Calculated properties

hafnium mononitride (Fm-3m), unsupported (100) film with a thickness of 2.93 nm, made, 13-atomic-layer-thick film by PBEsol on rescaled r²SCAN geometries (remark: not checked against measurements) => per-atom excess energy E_exc vs. bulk (0 K) 0.083 eV/atom, effective surface energy γ_eff at 0 K (excess energy per nominal area) 1.72 J/m^2
amorphous Ga2O3 (a-Ga2O3), Ga atom (bonded to 5 O at 1.87 to 2.09 Å), no defects, quench #5 by DFT-r2SCAN (remark: such values missed their lab check; a learned potential made the glass) => ⁷¹Ga quadrupolar coupling constant C_Q -13.9 MHz, electric field gradient asymmetry parameter 0.80
tantalum disilicide (P6222), O bound to the Si vacancy, O 1-fold coordinated to Si, vacancy creation included, O from H2O precursor giving off H2, Si removed to its elemental phase by DFT-r2SCAN (remark: not checked against measurements) => dissolution energy neglecting zero-point vibrations 2.68 eV, solution energy E_sol including zero-point energy 2.45 eV
cyclic adsorbate cyclo[CH(O)CHCH2CH2CHCH] on an Ir(100) slab by rev-vdW-DF2 (remark: this method missed its lab check) => E_form (ref. H2O(g), CH4(g), H2(g)) 4.32 eV
Al(C2H5)3* on Al/Sc-terminated Al3Sc(111) bearing 2.5 pre-adsorbed N,N′-dimethylacetamidinate (Me-amd) ligands per nm², 2.03 nm² cell, Me-amd: N,N'-dimethylacetamidinate by optB88-vdW//rev-vdW-DF2 (remark: the same calculation in rev-vdW-DF2 missed its lab check on clean surfaces; the layer rearranges into a higher form than its reference, and a lower one may exist) => adsorption energy, with more negative values meaning stronger binding -1.10 eV
C2H6 adsorbed on the Al-terminated NiAl(100) surface by RPBE//rev-vdW-DF2 (remark: the same calculation in rev-vdW-DF2 missed its lab check) => adsorption energy, with more negative values meaning stronger binding 0.08 eV, E_form using CH4 gas and H2 gas as references 0.91 eV
4H-polytype SiC, (000-1) surface with bilayer steps, remaining dangling bonds terminated by H, reaction H(g) + F* → HF(g) (abstraction by a radical) at a surface Si atom at a step's edge, H adsorbed on a neighbouring Si atom, 2.62 nm² slab cell by ωB97M-V//r²SCAN+rVV10 (remark: not checked against measurements) => adsorption energy before reaction, E(adsorbed) − E(separated) 0.03 eV, reaction energy to the adsorbed product state, referenced to the separated reactants, before desorption 0.55 eV, product desorption energy 0.34 eV
second transition state (TS2) on the pathway in which OH⁻ attacks SiF3-OSi(OH)3 (a cluster representing SiO2) in water and breaks its Si–O bond, 6 further explicit waters, etchant at 1 mol/L, associative path; at this point: 2 H transfers by ωB97M-V/SMD//B3LYP-D4 => Si–O(leaving group) Wiberg bond index 0.70, q_IAO(central Si) 2.02 e, charge of the departing O atom in the intrinsic atomic orbital basis -1.03 e
gaseous V(O)Me2, name: dimethyloxovanadium by binary-encounter-Bethe (BEB) theory on G0W0 levels//ωB97X-D3(BJ) (remark: not checked against measurements) => peak total electron-impact ionisation cross-section 12.2 Å², electron energy at which the ionization cross section peaks 78 eV
the reaction (CH3)2NNH2* → CH3N(CH2)NH2* + H* on Ru(0001) precovered with 1.9 (MeCp) per nm², 1.59 nm² cell by rev-vdW-DF2 (remark: this method missed its lab check on clean surfaces' barriers; the clean surface's cell may differ in width) => difference in gas-referenced transition-state energy between the covered and clean surfaces (covered − clean) 0.56 eV
Ga substituting for As near the interface of Al2O3 with As-terminated GaAs(001), 3.4 Å into the GaAs from interface 2, the lower As-terminated (001) face of GaAs against Al2O3, at a site bonded to 4 Ga by DFT-r2SCAN (remark: one site in one model; shallow levels aren't counted) => stable charge state q at E_F = E_V (GaAs) 0.00 e, stable charge state at the CBM of GaAs -2 e
amorphous indium gallium oxide with an atomic In:Ga ratio of 1:1, O atom (bonded to 2 In and 1 Ga; 3.84 Å from the defect) at interstitial H (charge -1; as H on metal; nearest metals Ga at 1.5 Å, Ga at 2.6 Å, Ga at 2.9 Å, In at 2.9 Å and Ga at 3.0 Å) by DFT-r2SCAN (remark: such values missed their lab check; a learned potential made the glass; usually not the lowest form at this charge; includes a lasting rearrangement of the glass) => ¹⁷O quadrupole coupling constant (C_Q) 5.18 MHz, electric field gradient asymmetry parameter 0.52
dissociation step *Al(CH3)2 → *Al(CH3) + *CH3 on the (110) facet of RuAl terminated by both Al and Ru by r²SCAN+rVV10//rev-vdW-DF2 (remark: this method puts whole depositions too far uphill; the slab's lower magnetic state isn't used) => reaction energy for separately adsorbed reactants and products -0.26 eV
diamond cubic silicon (Fd-3m), Pt on a lattice site paired with In on a lattice site, spin magnetic moments of 0 and 1 μB in charge states +1 and 0, respectively by DFT-r2SCAN (remark: such values missed their lab check) => spectral width of the emission at T = 0 K (e⁻ capture, initial q = +1) 0.05 eV, PL band width W(0 K) for hole capture by the 0 state 0.08 eV
aqueous germanium–germanium bond oxidation in the GeH2(GeH3)–GeH3 cluster model of Ge with peracetic acid as the oxidant, +3 explicit H2O, 1 M etchant, 1-step oxidation by r²SCAN-D4/SMD//B3LYP-D4 (remark: this method missed its lab check) => ΔG‡ relative to separated reactants for 2 Ge-O bonds forming, Ge-Ge bond breaking, O-O bond breaking and H transfer, 25 °C 87.1 kJ/mol
Si dangling bond (backed by three C) with added SH near the interface of Al2O3 on 4H-SiC(0001), interface 1 (Al2O3 on the silicon face, (0001), of 4H-SiC), 0.9 Å into the 4H-SiC by DFT-r2SCAN (remark: one site in one model; the passivant also bonds to other atoms; its depth differs with its charge; this method missed its lab check) => bond length S-H (q = 0) 1.340 Å, harmonic ν(S-H) at charge state 0 2647 cm⁻¹, fundamental S-H stretch frequency (anharmonic), charge state 0 2533 cm⁻¹, harmonic S–D stretching frequency, charge state 0 1901 cm⁻¹, anharmonic ν(S-D), q = 0 1842 cm⁻¹